Simulation summary

DFT-HSE06 run on cesium nickel fluoride (R3m, #160), Sb replacing Ni (site 1 of 2), 1 in 6 (remark: doubtful: the moment doesn't fit the electron count, so bands are partly filled on this k-mesh) finished: calculated maximum gap around the Fermi energy = 3.217 eV, calculated HOMO-LUMO gap = 0.000 eV, net spin magnetisation per cell = 1.999 μ_B, largest local magnetic moment (spin contribution) = 1.787 μ_B
DFT-HSE06 run on In4GaAl3N8 (Pm), Sc substituting for In (site 2 of 4), 1 in 8 finished: calculated maximum gap around the Fermi energy = 2.372 eV, calculated HOMO-LUMO gap = 2.372 eV